Calculated properties

Task: estimate the r2SCAN result for SrNiSi3 (#107).
Answer: heat of formation -0.45 eV atom⁻¹

Task: estimate the r2SCAN+rVV10 result for MgSnF4 (#5).
Answer: heat of formation -3.11 eV atom⁻¹